Within B2GP-PLYP-D3(BJ)//ωB97X-D3(BJ), gaseous Co(allyl) (name: (allyl)cobalt) (remark: not checked against measurements) is found to have a vertical ionization energy of 6.80 eV, an adiabatic ionization energy of 6.71 eV and a vertical electron affinity of 0.31 eV.
the gas-phase reaction RuCp2 + C6H5OH → Ru(OC6H5)Cp + CpH (second reactant: a molecular model of a phenolic hydroxyl; surface modeled: an oxidised carbon mask, or a resist) was studied in transition-state theory with Eckart tunneling on ωB97M-V//ωB97X-D3(BJ) (remark: not checked against measurements), where its log10 of the reaction probability per collision (100 °C, high-pressure limit) equals -31.6, its log10 of the reaction probability per collision (200 °C, high-pressure limit) equals -26.0, its log10 of the reaction probability per collision (300 °C, high-pressure limit) equals -22.4 and its log10 of the reaction probability per collision (400 °C, high-pressure limit) equals -19.8.
adsorbed Al(CH3CH(CH2)CH3)2Cl on the Al–Ni-terminated (110) surface of NiAl was studied in detailed balance with unit sticking on rev-vdW-DF2 (remark: this method missed its lab check on binding energies), where its log10 of the desorption rate constant in s⁻¹ (200 °C) equals 2.4, its log10 of the desorption rate constant in s⁻¹ (300 °C) equals 5.2 and its log10 of the desorption rate constant in s⁻¹ (400 °C) equals 7.1.
Within r²SCAN, slip on (110) with slip vector [001] in cobalt aluminide [Pm3̄m, cubic] is found to have a slip vector length of 2.823 Å.
TiO₂ rutile with mixed substitutional and interstitial Sc doping (3 Ti-site Sc and 1 Sc_i per 12 f.u.) (lowest arrangement found, stress-free, space group P1) was studied in HSE06 on r²SCAN+rVV10 geometries (remark: not checked against measurements; the rutile cell can't hold a distortion that may lower it), where its theoretical band gap equals 3.96 eV.
MoO2(acac)2 adsorbed on Mo(110) (acac: acetylacetonate) was studied in optB88-vdW//rev-vdW-DF2 (remark: the same calculation in rev-vdW-DF2 missed its lab check on binding energies; some starts fell apart, so it may be short-lived), where its harmonic free energy of adsorption at 10 Pa (200 °C) equals -4.30 eV, its harmonic free energy of adsorption at 10 Pa (300 °C) equals -3.94 eV and its harmonic free energy of adsorption at 10 Pa (400 °C) equals -3.59 eV.
the gas-phase dissociative electron attachment e⁻ + ZrCp(NMe2)3 → Zr(NMe2)3⁻ + Cp was studied in PBE0-D3(BJ)//ωB97X-D3(BJ) (remark: not checked against measurements), where its thermochemical threshold energy at 0 K equals 3.93 eV.
V_O defect in amorphous Ga-Zn oxide, Ga/Zn = 2/1 (168-atom sample no. 1) was studied in HSE06 (remark: a learned potential made the glass; not checked against measurements; the RPA puts such levels lower in energy), where its transition level below conduction band (+2/0, between each charge's most stable site) equals 0.18 eV.
Within PBEsol ΔSCF on r²SCAN+rVV10 geometries, a surface Zr atom (bonded to 6 O, and to Cl of the adsorbate; 1.2 Å below the adsorbate-free surface's top heavy atom) beside reacted SiH2Cl2 (split into SiH2 (on O) and 2 × Cl (on Zr)) on (1̄11)-oriented monoclinic ZrO₂ after surface hydroxylation (4.5 × 10¹⁴ OH/cm² in bridging sites) (coverage 0.75 per nm²) (remark: its lab check passed, but had no case like this; its calibration, in a metal, may not carry over; other products may be lower; less sure for a transition metal in a compound) is found to have a core-level Zr 3d5/2 binding energy (from the vacuum level of the adsorbate-free surface, calibrated to one measured line) of 185.95 eV.
the gas-phase dissociative ionization e⁻ + CH3Cl → CH3 + Cl⁺ + 2 e⁻ was studied in r²SCAN-D4//ωB97X-D3(BJ), where its thermochemical threshold energy at 0 K equals 16.42 eV.
the aqueous reaction Si(CH3)3(OSiH3) + HF → SiF(CH3)3 + SiH3(OH) (undissociated molecules at 1 mol/L in pure water, no explicit solvent) was studied in PBE0-D3(BJ)/SMD//B3LYP-D4 (remark: checked against only a few measurements; the continuum hydrates HF too weakly), where its Gibbs energy of reaction at 25 °C equals -34.0 kJ/mol.
Within optB88-vdW//rev-vdW-DF2, the reaction TaI3* → TaI2* + I* on Si-terminated TaSi2(10-12) (remark: this method puts whole depositions too far uphill; the surface itself rearranges) is found to have a reaction energy (each species adsorbed separately) of -0.15 eV.
the reaction RhO(CH2CHCHCH2)* → RhO* + CH2CHCHCH2* on Rh(211) was studied in RPBE//rev-vdW-DF2 (remark: this method puts whole depositions too far uphill), where its reaction energy (each species adsorbed separately) equals -0.62 eV.
the Σ11 (113)[1-10] symmetric tilt grain boundary in diamond-cubic C was studied in PBEsol (remark: not checked against measurements), where its work of separation equals 8.38 J/m².
Within HSE06 ΔSCF on r²SCAN+rVV10 geometries, a Cl atom (in C2H5Cl3Mo; bonded to Mo; one of 2 alike) of the adsorbed product of the step O-MoCl4* + BEt3 → O-MoEtCl3* + BEt2Cl (earlier: MoCl5 binds at O-H and loses Cl as HCl) on α-cristobalite SiO₂(101) with 4.9 Q³ silanols/nm² (coverage 0.61 per nm²) (remark: not checked against measurements; the product may have lower forms) is found to have a core-level Cl 2p3/2 binding-energy shift (relative to Cl bonded to H in gaseous HCl) of -2.55 eV.
Within LC-ωPBE-D3(BJ)/SMD//B3LYP-D4, the attack of HF(aq) that breaks the Si–N bond of Si(NHSiH₃)(NH₂)₂-NHSiH₃ (a cluster representing silicon nitride) (3 further explicit waters, etchant at 1 mol/L, associative path) (remark: this method missed its lab check) is found to have a Gibbs energy of the reactant complex relative to the separated reactants (25 °C) of -3.2 kJ/mol, a Gibbs energy of the first transition state relative to the separated reactants (Si-F forms, 25 °C) of 15.6 kJ/mol, a Gibbs energy of the first intermediate relative to the separated reactants (adduct, 25 °C) of -45.0 kJ/mol, a Gibbs energy of the second intermediate relative to the separated reactants (adduct, 25 °C) of 17.3 kJ/mol, a Gibbs energy of the third intermediate relative to the separated reactants (adduct, 25 °C) of -5.4 kJ/mol and a Gibbs energy of the product complex relative to the separated reactants (25 °C) of -70.1 kJ/mol.
Within r²SCAN with semicore states, an In atom (bonded to 6 O at 2.06 to 2.36 Å) in a-InGaZnO (In:Ga:Zn = 2:2:1) (defect-free, quenched sample 7) (remark: such values missed their lab check, which had only other elements; a learned potential made the glass; the sign means little, as η is near 1) is found to have a quadrupole coupling C_Q of ¹¹⁵In of -300 MHz.
The reaction SiH(NMe2)3 → Si(NMe2)3* + H* (SiH(NMe2)3 = tris(dimethylamino)silane) at a full inhibitor layer of (dimethylamino)trimethylsilane (bound by SiMe3(NMe2) → SiC5H14N* + ½ H2; 1.9 per nm²), less one molecule per cell, on bare Ru(0001) surface (1.57 nm² cell) was studied in optB88-vdW//r²SCAN+rVV10 (remark: not checked against measurements), where its reaction energy (from the separated reactants to the adsorbed products) equals -1.97 eV.
the reaction Ti(C6H6)2* → Ti(C6H6)* + C6H6* on Si-terminated C54-TiSi2(111) precovered with 17.6 Si per nm² (1.82 nm² cell) was studied in harmonic transition-state theory on r²SCAN+rVV10//rev-vdW-DF2 (remark: the same calculation in rev-vdW-DF2 missed its lab check on clean surfaces' barriers; the layer is metastable; DFT didn't follow the whole path), where its log10 of the forward rate constant in s⁻¹ (200 °C) equals 6.1, its log10 of the forward rate constant in s⁻¹ (300 °C) equals 7.5, its log10 of the forward rate constant in s⁻¹ (400 °C) equals 8.5 and its log10 of the reaction probability per collision from the gas (300 °C) equals 0.0.
Hᵢ-V_O in hafnon (hafnium silicate) (in its lowest form at each charge) was studied in DD-r²SCAN (remark: not checked against measurements), where its lowest principal value of the elastic dipole (positive if it expands the crystal) (charge -3, Fermi level at the valence band top) equals 2.0 eV, its middle principal value of the elastic dipole (positive if it expands the crystal) (charge -3, Fermi level at the valence band top) equals 8.5 eV and its highest principal value of the elastic dipole (positive if it expands the crystal) (charge -3, Fermi level at the valence band top) equals 14.8 eV.
a stack of α-In2Se3 (fourfold side down), α-In2Se3 (fourfold side up) and α-In2Se3 (fourfold side down) (bottom to top) in AbBcA BcAaB AbBcA stacking (sites lettered from the bottom, anions in capitals) was studied in LDA (remark: not checked against measurements; the LDA lacks long-range dispersion), where its interlayer binding energy (per interface) equals 11.02 meV/Å².
Within rev-vdW-DF2, CH₃NCH adsorbed on the W(110) surface is found to have a shortest bond from adsorbate C to surface W of 2.16 Å, a shortest bond from adsorbate N to surface W of 2.16 Å, a C-H bond length within the adsorbate of 1.10 Å and a longest C-N bond length within the adsorbate of 1.48 Å.
Within harmonic transition-state theory on optB88-vdW//rev-vdW-DF2, the reaction CO* → C* + O* on N-terminated ε-TaN(10-11) (remark: the same calculation in rev-vdW-DF2 missed its lab check on barriers) is found to have a log10 of the forward rate constant in s⁻¹ (200 °C) of 6.2, a log10 of the forward rate constant in s⁻¹ (300 °C) of 7.4, a log10 of the forward rate constant in s⁻¹ (400 °C) of 8.3, a log10 of the backward rate constant in s⁻¹ (300 °C, per site at unit coverages) of -5.3 and a log10 of the reaction probability per collision from the gas (300 °C) of 0.0.
Within harmonic transition-state theory on RPBE//rev-vdW-DF2, surface decomposition of Al(CH₃)BrCl* to Al(CH₃)Cl* + Br* on the Al termination of Al₃Ta(110) is found to have a log10 of the forward rate constant in s⁻¹ (200 °C) of 9.3, a log10 of the forward rate constant in s⁻¹ (300 °C) of 9.9, a log10 of the forward rate constant in s⁻¹ (400 °C) of 10.3, a log10 of the backward rate constant in s⁻¹ (300 °C, per site at unit coverages) of 11.8 and a log10 of the reaction probability per collision from the gas (300 °C) of 0.0.